DFT results

At the rev-vdW-DF2 level, Cl adatom overlayer on Rh(111) (1.01 nm² cell) shows an average formation energy per adsorbed species at 8.9 per square nanometre, relative to Cl2 in the gas phase of -1.76 eV, an average formation energy per adsorbed species at 10.9 per square nanometre, relative to Cl2 in the gas phase of -1.49 eV and an average formation energy per adsorbed species at 11.9 per square nanometre, relative to Cl2 in the gas phase of -1.40 eV.
According to HSE06, the H_i–B_Ga pair in wurtzite gallium mononitride [P63mc, hexagonal] (in its lowest form at each charge) (remark: not checked against measurements) has a lowest principal value of the defect elastic dipole, q = +1, Fermi energy at the valence-band maximum (expansion positive) of -13.1 eV, an intermediate principal double-force moment of the defect (elastic dipole, positive = expansive), charge +1, Fermi level at the top of the valence band of -9.5 eV and a highest elastic dipole principal value for the defect with charge +1, Fermi level at the top of the valence band (expansion positive) of 5.5 eV.
According to PBEsol on r²SCAN+rVV10 geometries, a freestanding ZrO2 membrane with (001) faces and 6 cation layers, derived from the polar oIII polymorph (Pca2_1) (polar axis c, 1×2 cell, with 2 × (OH⁻ added on the positive face and H⁺ added on the negative face), doped with 1 Si for Zr per 53 Å² cell, dopants in the outermost cation layer at the polarization's negative face) (remark: not checked against measurements) has a silicon doping energy ΔE for film + SiO2 (α-cristobalite) → doped film + ZrO2 (monoclinic) of -0.771 eV per Si.
At the harmonic transition-state theory on optB88-vdW//rev-vdW-DF2 level, the reaction SiClF* → SiCl* + F* on Si-terminated tetragonal MoSi2(112) (remark: the same calculation in rev-vdW-DF2 missed its lab check on barriers; the saddle has no imaginary mode on a rigid slab; the surface itself rearranges) shows a 200 °C forward rate constant, log10(k/s⁻¹) of 4.4, a 300 °C forward rate constant, log10(k/s⁻¹) of 5.8 and a 400 °C forward rate constant, log10(k/s⁻¹) of 6.8.
At the r²SCAN+rVV10 level, one Mo atom on free-standing monolayer 1H-MoS2 with a vacancy of one Mo and all its six S neighbours (where it lands) shows a Bader charge of Mo of 0.66 e, a Hirshfeld-partitioned spin magnetization on Mo of 0.00 μB, a M_tot of 0 μB, a shortest Mo–S distance d_min of 2.40 angstrom and a minimum Mo-Mo distance of 2.78 angstrom.
At the B3LYP-D4/C-PCM with no outer waters level, [MoCl2(H2O)4]⁺(aq) (octahedral, quartet) shows a r(O–H) for the most positive H of 0.974 angstrom, a zero-point energy (ZPE) of 265.5 kJ/mol and a number of atoms coordinated to Mo of 6.
According to transition-state theory on ωB97M-V//r²SCAN+rVV10, the reaction [C2H5S]* + HfCp(NMe2)3 → NMe2* + [C2H5S]Hf(C5H5)(NMe2)2 (HfCp(NMe2)3 = (cyclopentadienyl)tris(dimethylamido)hafnium) at a full inhibitor layer of ethanethiol (bound by EtSH + OH* → C2H5S* + H2O; 3.3 per nm²) on a-HfO2 (6.7 OH/nm²) (1.19 nm² cell, gas at 10 Pa) (remark: not checked against measurements; an unconfirmed saddle; one patch of a glass that a learned potential made; with estimated vibrations) has a log10 of the first-order rate constant for reaction of the adsorbed species, in s⁻¹, at 250 °C of -1.6.
According to r²SCAN+rVV10, Si(NCO)4 adsorbate on the clean (111) surface of copper (coverage 1.14 per nm², intact) (remark: this method missed its lab check) has a binding energy to the surface (negative if bound) of -0.80 eV.
According to LAK on r²SCAN geometries, an O atom (neighbours Ga at 1.90 Å (which has 4 O), Ga at 1.90 Å (4 O), Ga at 1.95 Å (3 O); 2.99 Å from the defect) at an O vacancy (charge +1; the missing O was bonded to 2 Ga and 1 Zn; nearest metals Ga at 1.5 Å, Zn at 2.3 Å, Ga at 2.4 Å, Ga at 3.0 Å and Ga at 3.1 Å) in amorphous GaZnO_x (Ga/Zn = 2/1) (remark: a learned potential made the glass; this form is never the stable one in HSE06) has a s-projected atomic spin population (PAW sphere) of 0.008 electrons and a l = 1 projected spin population in the atom's PAW augmentation sphere of 0.053 electrons.
According to HSE06-D3(BJ)//r²SCAN+rVV10 with a ωB97M-V cluster correction, the reaction SiH3* + H* → SiH2* + H2(g) (elimination from an adsorbed fragment; the group's H leaves with the other site's H) at two bonded surface atoms (Si-SiH3 and Si-H) on otherwise H-covered Si(110) (1.25 nm² cell) (remark: not checked against measurements; the path's product lies well above the lowest) has a reaction energy with products at infinite separation of 2.81 eV, a ΔE_r to the adsorbed product state, prior to desorption of 2.74 eV and an energy needed to release the adsorbed product into the gas phase of 0.06 eV.
At the transition-state theory on rev-vdW-DF2//r²SCAN+rVV10 level, the reaction HfCp(NMe2)3 → C11H22HfN3* + H* (by C-H scission; HfCp(NMe2)3 = (cyclopentadienyl)tris(dimethylamido)hafnium) at a full inhibitor layer of 3-hexyne (bound by hexyne → C6H9* + ½ H2; 3.4 per nm²) on clean W(110) (1.48 nm² cell, gas at 10 Pa) (remark: not checked against measurements; a product has no bond to the surface, and might desorb; with estimated vibrations) shows a decadic logarithm of the reverse reaction rate constant, k in s⁻¹, at 250 °C of -2.6.
At the r²SCAN ΔSCF level, a S_O center in wurtzite zinc monoxide [P63mc, hexagonal] (charge 0, atom: Zn with 3 O at 1.96 to 1.97 Å and 1 S at 2.24 Å, 2.2 Å from the defect) (remark: such values missed their lab check, which had only other elements) shows a Zn 2p core-level binding energy shift from the defect-free crystal of 0.13 eV, an initial-state Zn 2p binding-energy shift with respect to the pristine crystal of 0.47 eV and a screening contribution to the Zn 2p binding-energy shift with respect to the pristine crystal of -0.34 eV.
According to BEEF-vdW on rev-vdW-DF2 geometries, an ordered monolayer of the amine C18H39N (R-NH2 → RNH2*, R = octadecyl) on bare monoclinic WO3(001) (1.84 molecules per nm², 1 per cell) (remark: this kind of calculation missed its lab check; such changes were mostly too negative) has a WF shift vs. uncoated substrate (flat-band vacuum-level step) of -1.27 eV.
According to PBE0-D3(BJ), the gas-phase reaction Al(C2H5)Br2 → AlHBr2 + C2H4 (remark: the same calculation in ωB97M-V missed its lab check on main-group barriers) has a ΔH‡(298 K), single step of 145.5 kJ/mol and a single-step activation entropy at 298 K and 1 bar of -19 J/(mol K).
According to r2SCAN, an O atom (bonded to 4 In; 3.16 Å from the defect) at an O vacancy holding one H (charge +1; as H on metal; the missing O was bonded to 3 In; nearest metals In at 2.0 Å, In at 2.1 Å, In at 2.8 Å, In at 3.3 Å and In at 3.7 Å) in amorphous InZnO_x (In/Zn = 2/1) (remark: such values missed their lab check; a learned potential made the glass) has a ¹⁷O NMR quadrupolar coupling parameter C_Q of -2.15 MHz and a quadrupolar asymmetry of 0.74.
According to harmonic transition-state theory on RPBE//rev-vdW-DF2, the reaction CH3CH2OH* + F* → CH3CH2O* + HF* on the Ru(0001) surface has a log10(k_rev/s⁻¹) at 300 °C, per site at unit coverages of 11.1.
At the LAK on r²SCAN geometries level, an O atom (bonded to 4 Zn; 3.21 Å from the defect) (the lower in coupling of 2 such) at an O vacancy (charge 0; the missing O was bonded to 4 Zn; nearest metals Zn at 1.7 Å, Zn at 1.9 Å, Zn at 2.1 Å, Zn at 2.8 Å and Zn at 2.9 Å) in amorphous InZnO_x (In/Zn = 1/5) (remark: such values missed their lab check; a learned potential made the glass; it may ionize in a larger cell; the sign means little, as η is near 1) shows a ¹⁷O NMR quadrupolar coupling parameter C_Q of 1.75 MHz.
According to B2GP-PLYP-D3(BJ)//ωB97X-D3(BJ), the gas-phase dissociative ionization e⁻ + AlH2(nPr) → AlH2 + nPr⁺ (rearranged) + 2 e⁻ (remark: not checked against measurements) has a thermodynamic threshold (T = 0 K) of 10.40 eV.
At the PBEsol level, the band of the antisymmetric Si-O stretch of O bonded to two Si (one mode per cell) at the reacting site after the step O-H* + Si(nPr)Cl3 → O-Si(nPr)Cl2* + HCl on α-cristobalite SiO2(101) with 4.9 single silanols per nm² (1.6 nm² cell) (remark: the product may have lower forms) shows a mean internuclear distance r of the bonds taking part in the stretch of 1.630 angstrom.
At the r²SCAN ΔSCF on HSE06 geometries level, a Ga atom (bonded to 3 N at 2.02 to 2.04 Å and 1 Al at 2.61 Å; 1.5 Å from the defect's centre; 0.7 Å into the Al0.25Ga0.75N from the interface at the Ga face (0001) of Al0.25Ga0.75N) at an O vacancy (charge 0; 0.8 Å into the amorphous Al2O3 from the interface at the Ga face (0001) of Al0.25Ga0.75N) in a stack of Al2O3/Al0.25Ga0.75N(0001) (remark: atoms' shifts narrowly missed their lab check; one small model of the interface; the glass has partly ordered) shows a Ga 2p binding energy shift referenced to the average in the interior of defect-free Al0.25Ga0.75N of -0.56 eV.
According to optB88-vdW//r²SCAN+rVV10, the reaction NH2* + toluidine → C7H8N* + NH3 (toluidine = p-toluidine) on a-Si3N4 with 4.3 NH2/nm² and 4.3 NH/nm² (1.16 nm² cell) (remark: not checked against measurements; its edge-sharing tetrahedra may be unusually reactive; one patch of a glass that a learned potential made; the slab has a lower form) has a reaction energy from the separated reactants to the adsorbed products of -0.87 eV, an overall energy change of reaction from isolated reactants to isolated products of -0.34 eV and an energy cost of desorbing the volatile by-product of 0.53 eV.
According to ωB97X-D3(BJ), gaseous AlCl(SMe) (name: chloro(methanethiolato)aluminium) has an internuclear separation R(Al–Cl) of 2.113 angstrom, an internuclear separation R(Al–S) of 2.175 angstrom and a bond angle ∠(Cl–Al–S) of 116 degrees.
According to ωB97M-V//ωB97X-D3(BJ), the electron-impact fragmentation of AsOI gas into the cation AsI⁺ and the atomic anion O⁻ (remark: not checked against measurements) has a thermodynamic threshold (T = 0 K) of 11.87 eV.
According to r²SCAN-D4/SMD//B3LYP-D4, the aqueous cleavage of the Si-O bond of Si(OSiH3)(CH3)2-OSiH3 (a cluster model of a low-k organosilicate) by HF2⁻ (3 further explicit waters, etchant at 1 mol/L, associative path) (remark: this method missed its lab check; the change with temperature is unreliable) has a per-bond log10 TST rate (rate in s⁻¹) for 1 M etchant at T = 80 °C of 0.0.